Calculated properties

formula	space group	system	method	remark	result
N	P6₃/mmc, #194	(0001) in-plane biaxial strain of -1%	PBEsol+D3	-	mean electron mass 1.74 m_e
CBrN	P4/nmm	at 1 GPa	DD-PBE0	-	calculated band gap 8.2 eV
Al1 Mn3 Ta2	P4/mmm, #123	(110) in-plane biaxial strain of -2.4%	optB86b-vdW	-	volume 13 Å³/atom
C₁₄H₁₂N₂O₄	P1̄, #2	(001) in-plane biaxial strain of +1.6%	r2SCAN+rVV10	doubtful: the cell may not be fully relaxed	hole mass (harmonic mean over directions) 3.759 m_e
Al1 Bi2 O6 Ru1	R3̄, #148	(0001) in-plane biaxial strain of +0.5%	r2SCAN	-	net moment 0.1 μB/atom
AlBN2	P3m1	-	PET-MAD-S 1.6 (machine-learned potential)	-	volume 8 Å³/atom
Sc3Pt4Zn2	C2/m	-	r2SCAN	-	elastic Debye temperature 248.1 K
Mg3 S2 Se1	P4̄m2, #115	-	r2SCAN	-	energy of formation -1.6 eV/atom
Cl12 Re1 Te2	P1̄, #2	+2.4% strain along [001], no Poisson relaxation	rev-vdW-DF2	-	net moment 0.2 μB/atom
Ti2NbMn3	P4/mmm	-	PET-OMat-S (machine-learned potential)	without LO-TO splitting	top optical phonon 277 cm-1
ErPdAs	F-43m	-	MS-B86bl	-	calculated band gap 0.0 eV
Ag2 Rb2 Se4 Sn1	C222, #21	-	WC	-	hole mass (harmonic mean over directions) 0.465 m_e
ordered Ta₀.₇₅Nb₀.₂₅FeCoGa	P4̄3m, #215	under an applied pressure of 2 GPa	BEEF-vdW	-	calculated band gap 0.0 eV
Ir7Zn	Fm-3m	-	GFN1-xTB (tight binding)	without LO-TO splitting	top optical phonon 145 cm-1
Cd5 Mg1 S6	C222, #21	-	RS-DDH	-	calculated band gap 2.7 eV
Hf4 S10 Sn1	C2/m, #12	-	rev-vdW-DF2	-	calculated band gap 0.6 eV